Within LAK on r2SCAN geometries, an O atom (bonded to 2 Ga and 1 Zn; 3.46 Å from the defect) at an O vacancy holding one H (charge +1; as H on metal; the missing O was bonded to 1 In and 2 Zn; nearest metals Zn at 1.8 Å, In at 2.2 Å, Zn at 2.9 Å, Ga at 3.1 Å and Ga at 3.2 Å) in low-density amorphous InGaZnO4 (5.24 g/cm³) (remark: such values missed their lab check; a learned potential made the glass) is found to have a C_Q(¹⁷O) of 5.63 MHz.
Within r2SCAN, an O atom (of a hydroxyl; neighbours In at 2.21 Å (which has 6 O), In at 2.21 Å (5 O), In at 2.21 Å (6 O); H at 0.999 Å; 1.0 Å from the defect) at interstitial H (charge +1; as a hydroxyl; nearest metals Ga at 2.4 Å, In at 2.6 Å, In at 2.6 Å, Zn at 2.7 Å and In at 2.8 Å) in a-In–Ga–Zn–O with cation ratio In:Ga:Zn = 3:1:2 (remark: such values missed their lab check; a learned potential made the glass) is found to have a C_Q(¹⁷O) of -4.48 MHz and a quadrupole asymmetry parameter η of 0.67.